An O atom (bonded to 2 In, 1 Ga and 1 Zn; 2.73 Å from the defect) at an O vacancy holding one H (charge -1; as H on metal; the missing O was bonded to 1 In, 1 Ga and 2 Zn; nearest metals Ga at 1.7 Å, Zn at 1.9 Å, Zn at 1.9 Å, In at 2.6 Å and Ga at 3.2 Å) in a-In–Ga–Zn–O with cation ratio In:Ga:Zn = 4:2:3 was studied in LAK on r2SCAN geometries (remark: such values missed their lab check; a learned potential made the glass; metals trap two of the electrons, and in HSE06 such forms are almost never as stable as charge +1; the sign means little, as η is near 1), where its C_Q(¹⁷O) equals -2.56 MHz.
Within DFT (r2SCAN), an O atom (bonded to 3 In; to 3 In and 1 Zn without the defect; 2.71 Å from the defect) at interstitial H (charge +1; as a hydroxyl; nearest metals Zn at 2.5 Å, Zn at 2.5 Å, In at 2.7 Å, In at 3.0 Å and In at 3.0 Å) in non-crystalline In-Zn oxide of metal composition In:Zn = 1:1 (remark: such values missed their lab check; a learned potential made the glass) is found to have a C_Q(¹⁷O) of 5.18 MHz and a η$_Q$ of 0.24.
An O atom (bonded to 3 In and 1 Zn at 1.99 to 2.23 Å) in non-crystalline In-Zn oxide of metal composition In:Zn = 2:1 (non-defective cell, melt-quench realization 8) was studied in LAK on r2SCAN geometries (remark: such values missed their lab check; a learned potential made the glass; the sign means little, as η is near 1), where its C_Q(¹⁷O) equals -2.37 MHz.
An O atom (bonded to 2 In, 1 Ga and 1 Zn; to 1 In, 1 Ga and 1 Zn without the defect; 3.33 Å from the defect) at interstitial H (charge -1; as a hydroxyl; nearest metals Ga at 2.4 Å, Zn at 2.4 Å, In at 2.5 Å, In at 2.8 Å and Ga at 3.3 Å) in a-InGaZnO$_4$ (cooling rate 3 K/ps) was studied in DFT (r2SCAN) (remark: such values missed their lab check; a learned potential made the glass; it may ionize in a larger cell; metals trap two of the electrons, and in HSE06 such forms are almost never as stable as charge +1; includes a lasting rearrangement of the glass), where its C_Q(¹⁷O) equals -2.42 MHz and its η$_Q$ equals 0.34.
Within DFT (r2SCAN), an O atom (bonded to 4 In; 2.91 Å from the defect) at an O vacancy (charge +2; the missing O was bonded to 3 In; nearest metals In at 2.3 Å, In at 2.5 Å, In at 2.8 Å, In at 3.2 Å and In at 3.2 Å) in non-crystalline In-Zn oxide of metal composition In:Zn = 5:1 (remark: such values missed their lab check; a learned potential made the glass) is found to have a C_Q(¹⁷O) of 2.81 MHz and a η$_Q$ of 0.73.
Within DFT (r2SCAN), an O atom (bonded to 3 Ga; 3.91 Å from the defect) at an O vacancy holding one H (charge +1; as H on metal; the missing O was bonded to 3 Ga; nearest metals Ga at 1.7 Å, Ga at 1.9 Å, Ga at 2.3 Å, Ga at 3.0 Å and Ga at 3.7 Å) in amorphous-phase Ga$_2$O$_3$ (remark: such values missed their lab check; a learned potential made the glass) is found to have a C_Q(¹⁷O) of 4.71 MHz and a η$_Q$ of 0.64.
Within r2SCAN with semicore states, an O atom (bonded to 4 Zn at 1.92 to 1.98 Å) in a-In–Ga–Zn–O with cation ratio In:Ga:Zn = 2:1:3 (non-defective cell, melt-quench realization 7) (remark: such values missed their lab check; a learned potential made the glass; the sign means little, as η is near 1) is found to have a C_Q(¹⁷O) of -1.60 MHz.
Within LAK on r2SCAN geometries, an O atom (bonded to 1 In, 1 Ga and 1 Zn; to 2 In, 1 Ga and 1 Zn without the defect; 3.24 Å from the defect) at an O vacancy holding one H (charge -1; as H on metal; the missing O was bonded to 3 In and 1 Ga; nearest metals Ga at 2.0 Å, In at 2.3 Å, In at 2.3 Å, In at 2.4 Å and Ga at 2.8 Å) in a-In–Ga–Zn–O with cation ratio In:Ga:Zn = 2:3:1 (remark: such values missed their lab check; a learned potential made the glass; it may ionize in a larger cell; metals trap two of the electrons, and in HSE06 such forms are almost never as stable as charge +1; includes a lasting rearrangement of the glass) is found to have a C_Q(¹⁷O) of 4.74 MHz.
An O atom (bonded to 1 Ga and 3 Zn; 3.12 Å from the defect) at interstitial H (charge +1; as a hydroxyl; nearest metals Zn at 2.4 Å, Zn at 2.4 Å, Zn at 2.4 Å, Zn at 2.7 Å and Ga at 2.7 Å) in amorphous Ga-Zn oxide (Ga:Zn = 1:1) was studied in HSE06 on r2SCAN geometries (remark: such values missed their lab check; a learned potential made the glass), where its C_Q(¹⁷O) equals -3.31 MHz.
An O atom (bonded to 3 In and 1 Ga; 3.72 Å from the defect) at interstitial H (charge +1; as a hydroxyl; nearest metals In at 2.5 Å, In at 2.5 Å, In at 2.8 Å, In at 3.0 Å and In at 3.1 Å) in amorphous In-Ga oxide (In:Ga = 2:1) was studied in LAK on r2SCAN geometries (remark: such values missed their lab check; a learned potential made the glass), where its C_Q(¹⁷O) equals -2.15 MHz.
Within LAK on r2SCAN geometries, an O atom (bonded to 4 Zn at 1.93 to 2.01 Å) in non-crystalline In-Zn oxide of metal composition In:Zn = 1:3 (non-defective cell, melt-quench realization 5) (remark: such values missed their lab check; a learned potential made the glass) is found to have a C_Q(¹⁷O) of -1.08 MHz.
Within LAK on r2SCAN geometries, an O atom (bonded to 3 Ga and 1 Zn; to 3 Ga without the defect; 3.24 Å from the defect) at an O vacancy (charge 0; the missing O was bonded to 1 In and 2 Ga; nearest metals Ga at 1.6 Å, In at 1.9 Å, Ga at 2.4 Å, Zn at 2.8 Å and In at 3.6 Å) in a-In–Ga–Zn–O with cation ratio In:Ga:Zn = 1:2:1 (remark: such values missed their lab check; a learned potential made the glass) is found to have a C_Q(¹⁷O) of 4.64 MHz.
Within DFT (r2SCAN), an O atom (bonded to 2 In and 1 Ga; 3.76 Å from the defect) at interstitial H (charge +1; as a hydroxyl; nearest metals In at 2.5 Å, In at 2.5 Å, In at 2.6 Å, In at 3.1 Å and Ga at 3.3 Å) in amorphous In-Ga-Zn oxide (In:Ga:Zn = 3:2:1) (remark: such values missed their lab check; a learned potential made the glass) is found to have a C_Q(¹⁷O) of 4.43 MHz and a η$_Q$ of 0.31.
An O atom (bonded to 4 In; 3.30 Å from the defect) at an O vacancy holding one H (charge -1; as H on metal; the missing O was bonded to 4 In; nearest metals In at 1.9 Å, In at 1.9 Å, In at 2.2 Å, In at 2.7 Å and In at 3.9 Å) in amorphous In-Ga-Zn oxide (In:Ga:Zn = 4:1:1) was studied in DFT (r2SCAN) (remark: such values missed their lab check; a learned potential made the glass; it may ionize in a larger cell; metals trap two of the electrons, and in HSE06 such forms are almost never as stable as charge +1), where its C_Q(¹⁷O) equals 2.14 MHz and its η$_Q$ equals 0.40.
An O atom (of a hydroxyl; neighbours Ga at 1.90 Å (which has 4 O), Ga at 2.24 Å (5 O), Zn at 2.28 Å (4 O); H at 0.979 Å; 0.98 Å from the defect) at interstitial H (charge +1; as a hydroxyl; nearest metals Ga at 2.4 Å, Zn at 2.5 Å, Zn at 2.5 Å, Zn at 2.7 Å and Zn at 2.7 Å) in non-crystalline Ga-Zn oxide of metal composition Ga:Zn = 1:2 was studied in LAK on r2SCAN geometries (remark: such values missed their lab check; a learned potential made the glass; includes a lasting rearrangement of the glass; the sign means little, as η is near 1), where its C_Q(¹⁷O) equals -5.93 MHz and its η$_Q$ equals 0.83.
An O atom (bonded to 2 Ga at 1.82 to 1.85 Å) in non-crystalline In-Ga oxide of metal composition In:Ga = 1:5 (non-defective cell, melt-quench realization 5) was studied in LAK on r2SCAN geometries (remark: such values missed their lab check; a learned potential made the glass), where its C_Q(¹⁷O) equals 5.44 MHz.
Within LAK on r2SCAN geometries, an O atom (bonded to 2 In and 1 Ga; 2.96 Å from the defect) at interstitial H (charge -1; as H on metal; nearest metals Ga at 1.7 Å, In at 2.3 Å, Ga at 2.9 Å, Ga at 3.2 Å and In at 3.3 Å) in non-crystalline In-Ga oxide of metal composition In:Ga = 3:1 (remark: such values missed their lab check; a learned potential made the glass; usually not the lowest form at this charge) is found to have a C_Q(¹⁷O) of 4.64 MHz.
Within r2SCAN with semicore states, an O atom (bonded to 1 In, 1 Ga and 2 Zn at 2.00 to 2.15 Å) in amorphous In-Ga-Zn oxide (In:Ga:Zn = 1:1:4) (defect-free, quenched sample 6) (remark: such values missed their lab check; a learned potential made the glass) is found to have a C_Q(¹⁷O) of 2.25 MHz.
An O atom (bonded to 3 In and 1 Ga; 3.40 Å from the defect) at interstitial H (charge -1; as a hydroxyl; nearest metals Ga at 2.5 Å, In at 2.7 Å, Ga at 2.7 Å, In at 2.9 Å and Ga at 3.1 Å) in a-In–Ga–Zn–O with cation ratio In:Ga:Zn = 3:1:1 was studied in HSE06 on r2SCAN geometries (remark: such values missed their lab check; a learned potential made the glass; it may ionize in a larger cell; metals trap two of the electrons, and in HSE06 such forms are almost never as stable as charge +1; includes a lasting rearrangement of the glass), where its C_Q(¹⁷O) equals 2.24 MHz.
An O atom (bonded to 1 In, 1 Ga and 1 Zn; 3.94 Å from the defect) at interstitial H (charge -1; as H on metal; nearest metals Zn at 1.7 Å, Zn at 1.9 Å, Zn at 2.0 Å, Zn at 3.1 Å and Zn at 3.4 Å) in a-In–Ga–Zn–O with cation ratio In:Ga:Zn = 1:3:6 was studied in DFT (r2SCAN) (remark: such values missed their lab check; a learned potential made the glass; usually not the lowest form at this charge; includes a lasting rearrangement of the glass), where its C_Q(¹⁷O) equals 4.51 MHz and its η$_Q$ equals 0.87.
An O atom (bonded to 1 Ga and 2 Zn at 1.81 to 1.95 Å) in amorphous Ga-Zn oxide (Ga:Zn = 2:1) (defect-free, quenched sample 7) was studied in r2SCAN with semicore states (remark: such values missed their lab check; a learned potential made the glass; the sign means little, as η is near 1), where its C_Q(¹⁷O) equals -3.91 MHz.
Within r2SCAN with semicore states, an O atom (bonded to 4 Zn at 1.88 to 2.03 Å) in non-crystalline In-Zn oxide of metal composition In:Zn = 1:5 (non-defective cell, melt-quench realization 3) (remark: such values missed their lab check; a learned potential made the glass; the sign means little, as η is near 1) is found to have a C_Q(¹⁷O) of -1.80 MHz.
Within LAK on r2SCAN geometries, an O atom (bonded to 1 In and 2 Ga; 2.81 Å from the defect) at an O vacancy holding one H (charge +1; as H on metal; the missing O was bonded to 3 Ga; nearest metals Ga at 1.8 Å, Ga at 1.8 Å, Ga at 3.3 Å, Ga at 3.4 Å and Ga at 3.4 Å) in a-In–Ga–Zn–O with cation ratio In:Ga:Zn = 1:3:2 (remark: such values missed their lab check; a learned potential made the glass) is found to have a C_Q(¹⁷O) of 4.85 MHz.
Within LAK on r2SCAN geometries, an O atom (bonded to 3 Ga; 2.39 Å from the defect) at interstitial H (charge +1; as a hydroxyl; nearest metals Ga at 2.3 Å, Ga at 2.4 Å, Ga at 2.7 Å, Ga at 2.9 Å and Ga at 3.1 Å) in amorphous Ga-Zn oxide (Ga:Zn = 5:1) (remark: such values missed their lab check; a learned potential made the glass) is found to have a C_Q(¹⁷O) of 5.64 MHz.